Simulation summary

GeSiO4 in Pmma; PBE; a 5.432 Å; b-axis lattice constant 5.458 Å; cell parameter along the c axis 7.768 Å; mass density 2.375 g/cm^3; mean NN distance 1.653 Å